{"formula": "dissociation of adsorbed Si₃H₈ into adsorbed SiH₃SiH₂SiH₂ and H on PF₃-precovered Co/Si-terminated CoSi(100) (4.3 PF₃/nm²)", "case": "surface cell area 1.17 nm²", "xc": "r²SCAN+rVV10//rev-vdW-DF2", "remark": "not checked against measurements; an adsorbed state may be short-lived; the slab's lower magnetic state isn't used", "reaction energy E_rxn, non-interacting separate adsorbates [eV]": 0.00}
{"formula": "NMe3 adsorbed on bare monoclinic HfO2(-111)", "case": "molecularly adsorbed at 0.76 per nm²", "xc": "r²SCAN+rVV10", "energy cost of deforming the surface to its adsorbed geometry [eV]": 0.33, "adsorbate strain energy (distortion/interaction analysis) [eV]": 0.07, "adsorbate-slab interaction energy, excluding deformation energies [eV]": -1.94, "nonlocal dispersion contribution to the adsorption energy [eV]": -0.46}
{"formula": "Hf₀.₅Zr₀.₅O₂:Sn (Pca2₁, Sn on 6.25% of cation sites)", "case": "(001) layer under equibiaxial strain of -2%, one Hf₁₅Zr₁₅Sn₂O₆₄ special quasi-random cell, domain-wall-free switching with interchange of spacer and polar sublayers", "xc": "HSE06 on r²SCAN+rVV10 geometries", "remark": "not checked against measurements", "ferroelectric switching energy barrier [meV per formula unit]": 61.0}
{"formula": "α-Al₂O₃(0001) (hydroxylated, bridging OH: 15.3 nm⁻²)", "case": "band of the antisymmetric Hf-O stretch of OH bonded to Hf (the lower in wavenumber of 2 such; one mode per cell) at the reacting site before the step O-H* + O-Hf(OH)3* → (O)2Hf(OH)2* + H2O (earlier: HfCl4 binds at O-H and loses Cl as HCl, then H2O replaces the grafted group's Cl with OH, releasing HCl (three times)), cell area 1.4 nm²", "xc": "r²SCAN+rVV10", "mean length of the bonds involved in the stretch [Å]": 2.020, "k_∥ (Cartesian, interatomic, along the bond) [eV/Å²]": 14.1}